Task: estimate the RPBE//rev-vdW-DF2 result for the reaction SiI2OCH(CH2N(CH3)2)(CH3)* → SiIOCH(CH2N(CH3)2)(CH3)* + I* on Ni/Si-terminated NiSi(010) (axes b < a < c) (remark: the surface itself rearranges; may include a sideways shift of the top layer, which this method favours).
Answer: Ea from the adsorbed reactant 0.15 eV

Q: What does HSE06 on r2SCAN geometries give for an O atom (bonded to 3 Ga and 1 Zn; to 2 Ga and 1 Zn without the defect; 2.85 Å from the defect) at an O vacancy (charge 0; the missing O was bonded to 2 Ga and 1 Zn; nearest metals Ga at 1.5 Å, Ga at 1.6 Å, Zn at 2.3 Å, Zn at 3.3 Å and Ga at 3.6 Å) in amorphous Ga-Zn mixed oxide with a molar Ga-to-Zn ratio of 1:1 (remark: such values missed their lab check; a learned potential made the glass)?
A: The electric quadrupole coupling constant C_Q of the O-17 nucleus is -3.71 MHz.

Task: estimate the hybrid DFT (HSE06) result for the P_{In}-S_{P} complex in ZB InP (in its lowest form at each charge).
Answer: lowest principal value of the defect elastic dipole, q = +1, Fermi energy at the valence-band maximum (expansion positive) -8.4 eV, median eigenvalue of Pij for q = +1 and EF = Ev (positive = lattice expansion) -8.4 eV and maximum eigenvalue of the elastic dipole tensor Pij for q = +1 and EF = E_VBM (positive = expansive) 9.0 eV

Q: What does r2SCAN+rVV10//rev-vdW-DF2 give for the reaction Mo(C6H6)2* → Mo(cyclo[CCHCHCHCHCH])(C6H6)* + H* on Mo/Si-terminated tetragonal MoSi2(110) (remark: the same calculation in rev-vdW-DF2 missed its lab check)?
A: The Ea from the adsorbed reactant is 0.45 eV and the apparent activation energy relative to the gas-phase reactant is -0.53 eV.

Task: estimate the r2SCAN on HSE06 geometries result for Zn on In's site next to Zn on In's site in bixbyite In2O3 (Ia-3) (charge -1, spin 1/2, on the In site with 6 O at a mean 2.18 Å and the In site with 6 O at a mean 2.19 Å, about C1 symmetry, nucleus: O with 1 Zn at 2.07 Å and 2 In at 2.25 Å, with the most spin) (remark: this charge is never the stable one).
Answer: ¹⁷O quadrupole coupling constant -10.7 MHz and ∫(ρ↑ − ρ↓) dV over the atom's Voronoi cell 0.616 electrons

Task: estimate the HSE06 on r2SCAN geometries result for a Ga atom (neighbours O at 1.84, 1.86, 1.97 and 2.06 Å; H at 1.66 Å; nearest metal In at 3.20 Å; 1.66 Å from the defect) at an O vacancy with one H 3.9 Å away (charge -1; as H on metal; the missing O was bonded to 1 In, 2 Ga and 1 Zn; the metals nearest to the vacant site are Ga at 1.8 Å, In at 2.0 Å, In at 2.2 Å, Zn at 2.5 Å and In at 3.2 Å) in amorphous multicomponent oxide with In, Ga and Zn cations in a mole ratio of 1:2:1 (remark: such values missed their lab check; a learned potential made the glass; the structure isn't a minimum in HSE06; metals trap two of the electrons, and in HSE06 such forms are almost never as stable as charge +1; the sign means little, as η is near 1).
Answer: NQCC C_Q for Ga-71 19.8 MHz and ηQ 0.92

Q: What does HISS give for the Cr_{Mg} defect in rock-salt MgO (net spin 2 μB at charge +2 and 3 μB at charge +1) (remark: the carrier changes its orbital on the way; such barriers missed their lab check, and real ones can be far lower)?
A: The Marcus-theory energy barrier to hole capture, initial charge +1 is 0.06 eV.

Q: What does BEEF-vdW on rescaled rev-vdW-DF2 geometries give for TiN(100) with one N at 2.1 Å depth replaced by Rh (remark: the same calculation in rev-vdW-DF2 missed its lab check on pure metals)?
A: The defect formation energy of substitutional Rh at N site, referenced to elemental solid Rh and gaseous NH3 minus 3/2 H2 is 5.55 eV and the E_seg (vs. equivalent site 4.3 Å deep, negative when this site is preferred) is -0.32 eV.

Task: estimate the r2SCAN+rVV10 result for a shorted FeCAP made of (001)-oriented Pca21 Hf0.5Zr0.5O2 and Mo(110) electrodes (8 cation planes thick, ordered alloy, bcc Mo strained to fit the film, abrupt single-domain model, polarization counted from cubic fluorite, with Ru in place of the metal of the electrode's first plane at its top interface, polarized toward the top interface, planes counted from the interface that the polarization points away from) (remark: not checked against measurements; an electrode reconstructed).
Answer: plane-resolved DOS at E = EF in cation plane no. 1 0.084 per eV per cation, plane-resolved DOS at E = EF in cation plane no. 2 0.0041 per eV per cation, plane-resolved DOS at E = EF in cation plane no. 3 0.00021 per eV per cation, plane-resolved DOS at E = EF in cation plane no. 4 1.8e-05 per eV per cation, plane-resolved DOS at E = EF in cation plane no. 5 4.6e-05 per eV per cation and plane-resolved DOS at E = EF in cation plane no. 6 0.00055 per eV per cation

Task: estimate the DD-PBE0 on HSE06 geometries result for the V_{N}-H_{i} complex in c-BN (charge +1, spin 1/2, about C3v symmetry, nucleus: N with 4 B at 1.54 to 1.56 Å, 2.21 Å from the atom with the most spin, mean of 3 alike) (remark: the sign means little, as η is near 1).
Answer: quadrupolar coupling constant CQ for nitrogen-14 0.23 MHz

Task: estimate the r2SCAN-D4/SMD//B3LYP-D4 result for aqueous-phase scission of the zirconium–oxygen bond in Zr(OH)3-OZr(OH)3 (a molecular model for ZrO2) by the HF2⁻ ion (6 further explicit waters, etchant at 1 mol/L, a path on which the metal first binds the new group) (remark: this method missed its lab check; includes the metal's uptake of water; the metal may hold too few waters; forms with a further bridge, which can be much lower, were left out).
Answer: free energy of the pre-reaction complex with respect to the isolated reactants at 25 °C -98.4 kJ/mol, Gibbs free energy of the first transition state (Zr-F bond formation) relative to the separated reactants at 25 °C -67.3 kJ/mol, free energy of intermediate 1 (bond not yet cleaved, new ligand other than water bound to the metal) at 25 °C with respect to the separated reactants -126.3 kJ/mol, ΔG of TS2 vs. separated reactants (Zr–F formation, 25 °C) -93.8 kJ/mol, Gibbs free energy change at 25 °C from the separated reactants to the second intermediate, with the bond intact and a new non-water ligand on the metal center -148.0 kJ/mol and Gibbs energy of the third transition state relative to the separated reactants (Zr-O forms and Zr-O breaks, 25 °C) -96.0 kJ/mol

Q: What does r2SCAN+rVV10 give for layered hexagonal AlN with Si donors on 6.25% of the cation sublattice and compensating metal-site vacancies on 2.08% of it, flat layers imposed (clamped to the wurtzite phase's (0001) plane at -2% biaxial strain, one quasi-random Al44Si3N48 cell) (remark: not checked against measurements)?
A: The unit-cell parameter a is 3.033 Å and the lattice constant c is 4.577 Å.